Computed values

Q: What does r²SCAN with HSE06's opening give for an a-SiO2/largely crystalline HfO2 stack with a dipole layer of 50% Nd/50% Sc oxide, 3.6×10¹⁴ cations cm⁻² (remark: a learned potential made the glass; this method failed its lab check; 4f levels left out)?
A: The calculated slab energy gap (Ec − Ev) is 5.134 eV.

Task: estimate the DFT-r2SCAN result for largely disordered LuPt in contact with amorphous HfO2 (remark: a learned potential made the glass).
Answer: workfunction of the detached gate metal 3.170 eV and work per unit area to separate the interface without relaxation 3.943 J m⁻²